Li2Ag (space group #191) by PET-OMat-S (machine-learned potential) → elastic constant C44 9.08 GPa, Poisson's ratio (Hill average) 0.323, longitudinal speed of sound in a polycrystal 3.519 km/s, transverse speed of sound in a polycrystal 1.798 km/s, elastic Debye temperature 236.6 K
InSbTe3, two-dimensional crystal, uniaxially strained by +2% along a shortest lattice vector, transverse dimensions unchanged by GGA-PBE (remark: doubtful) → electron affinity 4.61 eV
Sr2HfZrO6 (space group P4/mmm), on the lattice of Ba2HfZrO6 by HSE06@PBE → calculated band gap 5.21 eV
Cs2BaSnI6 (space group #83) by r²SCAN → calculated smallest direct gap 1.797 eV
ordered Si1.5Ge1.5N4 (space group #146) by PET-MAD-S 1.6 (machine-learned potential) → energy of formation -0.66 eV/atom
Sc2Ge2Se5 (space group P-3m1) by rev-vdW-DF2 → hole mass (harmonic mean over directions) 0.706 m_e
YNi4Zn4Al4 (space group #139) by GGA-PBE → energy of formation -0.45 eV/atom
TiSnS2Se2, two-dimensional crystal, +4.5% equibiaxial in-plane strain by r²SCAN (remark: doubtful: it includes the strain energy of another functional's geometry) → energy relative to the unstrained cell 34.70 meV/atom